1. K3PtAs (potassium platinum arsenide) in Cmcm: r2SCAN+rVV10 calculated band-gap energy 0.00 eV
2. Hf3Si7 in Cmcm: r2SCAN meta-GGA cell volume per atom 16.1 Å^3/atom
3. MgCd2I6 in P-31m: a fit to the RPA's screening (on r2SCAN's bands) range-separation parameter of the model dielectric function 1.18 Å⁻¹
4. LiGaI2 (lithium gallium iodide) in I41/amd: r2SCAN+rVV10 mass per unit volume 4.42 g/cm^3, ΔE vs. competing phases 96 meV atom⁻¹, cohesive energy per atom 2.67 eV/atom
5. Mg2Ni2Si (magnesium nickel silicide) in Immm: r2SCAN meta-GGA formation enthalpy -0.37 eV/atom
6. CaMg2As2 (calcium magnesium arsenide) in P-3m1: HSE06 hybrid DFT calculated band-gap energy 1.89 eV
7. layered LiCrO2 in R-3m: r2SCAN+U total magnetic moment per atom 0.00 μB/atom
8. Cu3MgScSe4 (copper magnesium scandium selenide) in P-43m: r2SCAN meta-GGA calculated band-gap energy 1.57 eV
9. (0001)-oriented Ba5Al4Si4H6 surface in R3m: r2SCAN+rVV10 surface energy 0.38 J/m2
10. H|Si1Ge1|Cl at −1.5% strain with 20×10¹² electrons per cm²: VASP (PBE, rigid bands) Stark-induced change in the band gap -76 meV, capacitance-equivalent thickness (CET) 1.66 nm
11. Be3HCO3(OH) in P1: DD-r2SCANH DD-r2SCANH minimum direct gap minus fundamental gap 0.00 eV
12. ZnGa7Te8 (zinc gallium telluride) in R3m, compare: mixture: BEEF-vdW energy of formation ΔE_f at the BEEF-vdW level -0.350 eV/atom, BEEF-vdW ensemble standard deviation of the formation energy 0.041 eV/atom, spread in the energy relative to the mixture of competing phases 23 meV atom⁻¹, fraction of ensemble samples in which its formation from the competing phases is energetically favourable 3 %